Simulation summary

We ran DFT (PBEsol) on a neutral Ta vacancy in TaNb2Rh3 (P4/mmm) (24-atom cell, from the pure elements) and found that its defect formation enthalpy ΔH_f is 2.27 eV.

When a neutral Se vacancy (site 2 of 4) in Pb6SSe4Te (P1) (36-atom cell, from the pure elements) is calculated with DFT (PBEsol) (remark: doubtful: it relaxed to a cell whose proportions differ from the given one's by over 8%), the defect formation enthalpy ΔH_f is 2.22 eV.

When a neutral Sb vacancy in BaNi2SnSb (P4/nmm) (30-atom cell, from the pure elements) is calculated with optB88-vdW (remark: doubtful: it includes the strain energy of another functional's geometry), the defect formation enthalpy ΔH_f is 2.31 eV.

When a neutral Mg vacancy in MgSc4Cu5 (P4/mmm) (40-atom cell, from the pure elements) is calculated with SCAN+rVV10 (remark: doubtful: it includes the strain energy of another functional's geometry), the defect formation enthalpy ΔH_f is 2.20 eV.

We ran hybrid DFT (HSE06) on a neutral Zn-on-Ga antisite in IrZnGa4 (I4/mcm) (24-atom cell, from the pure elements) (remark: doubtful: it includes the strain energy of another functional's geometry) and found that its defect formation enthalpy ΔH_f is 0.33 eV.

We ran DFT (r2SCAN) on a neutral Ni-on-Fe antisite in FeRhNi2 (I4/mmm) (36-atom cell, from the pure elements) and found that its defect formation enthalpy ΔH_f is 0.61 eV.

We ran r2SCAN+SOC on a neutral Ag vacancy (4-fold site) in Ba2Ag6As5 (I4/mmm) (26-atom cell, from the pure elements) (remark: doubtful: it includes the strain energy of another functional's geometry) and found that its defect formation enthalpy ΔH_f is 0.16 eV.

We ran PET-OMat-S (machine-learned potential) on a neutral Al vacancy (next to 4 N) in Ga4Al4N5As3 (Cm) (32-atom cell, from the pure elements) (remark: doubtful: a label or description may not fit the structure that was computed) and found that its defect formation enthalpy ΔH_f is 0.74 eV.